First-principles data

single molybdenum adatom on Co(0001) whose surface layer is a quarter Pt | transition-state theory on r2SCAN+rVV10 with RPBE's prefactor (remark: not checked against measurements; functionals disagree on its spin; the added element's arrangement is assumed) | jump rate per path along the easiest diffusion direction at 25 °C: 3.2e+07 s⁻¹ | jump rate per path along the easiest diffusion direction at 100 °C: 3.9e+08 s⁻¹ | jump rate per path along the easiest diffusion direction at 250 °C: 6.8e+09 s⁻¹ | jump rate per path along the easiest diffusion direction at 400 °C: 3.3e+10 s⁻¹
the gas-phase dissociative ionization e⁻ + SiCl2(NH2)2 → SiCl2(NH2)⁺ + NH2 + 2 e⁻ | B2GP-PLYP-D3(BJ)//ωB97X-D3(BJ) (remark: not checked against measurements) | thermodynamic threshold energy at 0 K: 11.65 eV
Al-doped ferroelectric HfO2 (Pca21, 6.25% cation substitution, 1.56% of O sites vacant for charge compensation) with dopants filling adjacent (001) cation planes one after another, stress-free Hf30Al2O63 supercell, uniform polarization switching with interchange of the polar and nonpolar layers | r2SCAN+rVV10 (remark: not checked against measurements; another path to the same state is lower) | energy barrier for polarization reversal: 76.4 meV per formula unit
freestanding (11-20)-oriented film of wurtzite AlN (P63mc, 10 cation layers thick), each surface carrying 4 added H2O per 27 Å² | r2SCAN+rVV10 (remark: not checked against measurements) | polar displacement at the film center normalized to the bulk value (along the bulk polar direction): 100 % | magnitude of the cation off-centring relative to the anions, parallel to the surface, at the centre of the film: 0.588 Å | magnitude of the out-of-plane cation–anion polar displacement at the film center: 0.000 Å
N2O on the TiN(111) surface with a full monolayer of O substituting for the next N layer, coverage 1.08 per nm², reacted: split into N2 (unbound) and O (on Ti), 1 N-O bond opened | vdW-DF2 (remark: not checked against measurements; an idealized termination; other products may be lower) | reactive adsorption energy E_ads vs. gas-phase adsorbate (more negative = stronger binding): -4.24 eV
gaseous SnMeI, name: iodo(methyl)tin | binary-encounter-Bethe (BEB) theory on Hartree-Fock orbitals with an ωB97M-V threshold (remark: not checked against measurements) | maximum total ionisation cross section by electron impact: 13.0 Å² | electron energy E_max at peak ionization cross section: 54 eV
In-Zn-O in the amorphous phase (In:Zn at. ratio 1:1), Zn atom (bonded to 4 O; 3.58 Å from the defect) at interstitial H (charge -1; as a hydroxyl; nearest metals Zn at 2.5 Å, In at 2.6 Å, In at 2.7 Å, Zn at 2.8 Å and In at 2.8 Å) | HSE06 on r2SCAN geometries (remark: such values missed their lab check; a learned potential made the glass; it may ionize in a larger cell; metals trap two of the electrons, and in HSE06 such forms are almost never as stable as charge +1; includes a lasting rearrangement of the glass) | zinc-67 quadrupolar coupling C_Q: 26.6 MHz
reaction SiH2(OH)-SiH2SiH3 + H2O (Si-Si cleavage, aqueous, Si cluster model), 3 additional explicit water molecules, pure water, associative pathway, not the lowest one found | ωB97M-V/C-PCM//B3LYP-D4 (remark: this method missed its lab check) | effective activation Gibbs energy at 25 °C (maximum rise above the lowest preceding minimum, reactants included): 108.2 kJ/mol
amorphous In-Ga-Zn-O (In:Ga:Zn = 2:1:1), Zn atom (bonded to 4 O; 3.27 Å from the defect) at interstitial H (charge -1; as a hydroxyl; nearest metals Ga at 2.4 Å, In at 2.7 Å, In at 2.9 Å, Zn at 2.9 Å and In at 3.1 Å) | r²SCAN (remark: such values missed their lab check; a learned potential made the glass; the structure isn't a minimum in HSE06; it may ionize in a larger cell; metals trap two of the electrons, and in HSE06 such forms are almost never as stable as charge +1; includes a lasting rearrangement of the glass) | zinc-67 quadrupolar coupling C_Q: 25.0 MHz | η (EFG): 0.78
amorphous SiO2 with 4.1×10¹⁴ OH/cm², reaction [C4H10O3P]* + Ru(dmbd)(CO)3 → [C4H10O3P]Ru(dmbd)(CO)2* + CO (Ru(dmbd)(CO)3 = tricarbonyl(2,3-dimethylbutadiene)ruthenium) at a full inhibitor layer of butylphosphonic acid (bound by BuPO3H2 + OH* → PC4H10O3* + H2O; 3.4 per nm²), in-plane cell area 1.45 nm² | optB88-vdW//r2SCAN+rVV10 (remark: not checked against measurements; an unconfirmed saddle; one patch of a glass that a learned potential made; the slab has a lower form) | TS energy relative to separated reactants: 0.48 eV | reaction barrier from the adsorbed state: 1.48 eV
Pb2ZrTiO6 (space group R3m), W on Zr's site | r²SCAN (remark: this charge state isn't settled) | closest tungsten–oxygen distance, charge state 0: 1.91 Å | magnitude of the W displacement from its lattice site for defect charge 0: 0.09 Å
the reaction MoO(OH)Cl* → MoOCl* + OH* on Mo/N-terminated β-Mo2N(001) | r2SCAN+rVV10//rev-vdW-DF2 (remark: this method puts whole depositions too far uphill) | ΔrE for separately adsorbed species: 0.23 eV
low-density amorphous structure of InGaZnO4 at 5.24 grams per cubic centimetre, O atom (neighbours Ga at 1.84 Å (which has 3 O), Zn at 1.88 Å (4 O), In at 2.15 Å (6 O), In at 2.61 Å (7 O); 2.95 Å from the defect) at an O vacancy (charge +1; the missing O was bonded to 1 In, 2 Ga and 1 Zn; nearest metals Ga at 1.8 Å, Ga at 1.9 Å, In at 2.7 Å, Zn at 2.9 Å and Zn at 3.7 Å) | LAK on r2SCAN geometries (remark: a learned potential made the glass; this form is never the stable one in HSE06) | s-projected atomic spin population (PAW sphere): 0.005 electrons | p contribution to the atom's net spin in its projector augmented-wave (PAW) sphere: 0.058 electrons
wurtzite GaN, substitutional Sb impurity at the Ga site, charge state +2, free-carrier scattering neglected, defect concentration 1 × 10²⁰ cm⁻³, directionally averaged | PBEsol (partly with r2SCAN force constants) + T-matrix and Boltzmann transport (remark: the same calculation in r2SCAN missed its lab check on dopants that give free carriers; the defect's scattering is probably a little low) | κL at 200 K: 216 W m-1 K-1 | κL at 400 K: 108 W m-1 K-1 | κL at 600 K: 73.7 W m-1 K-1
perovskite SrTiO3 with 4 Ba for Sr in 8 formula units, one quasi-random cell, (001) film at 0% biaxial strain, space group Cc | HSE06 on r2SCAN+rVV10 geometries (remark: not checked against measurements; for one orientation of the dopants) | theoretical energy gap: 3.62 eV
clean Cu(110) surface after uptake of 2.8 O atoms/nm², reaction 1/2 O2(g) → O(surface), 0.72 nm² slab cell | r2SCAN+rVV10 (remark: this method missed its lab check; a rebuilt layer, which a real surface needn't reach) | avg. reaction energy, zero to current coverage: -2.03 eV | mean energy of reaction for raising the coverage from 1.4 per nm² to this value: -2.22 eV